Calculated properties

PBEsol gives a random distribution of W on the Si sublattice of Si₂W (space group I4/mmm, No. 139) (3.2 per 100 lattice sites, or 5% of the Si sites) a ρ of 10.4 g/cm³ and a ΔV/V_0 vs. the defect-free crystal with equal site count (uncertainty ≥ 0.5 percentage points) of 1.6 %. r2SCAN+rVV10 predicts that the P21/c monoclinic phase of ZrO₂ with Tb dopants at 6.25% of cation sites and charge-neutralizing O vacancies at 1.56% of sites (stress-free, one quasi-random Zr30Tb2O63 cell) has a mass density of 5.924 g/cm³ and an effective frequency of the polar phonons of 344 cm⁻¹.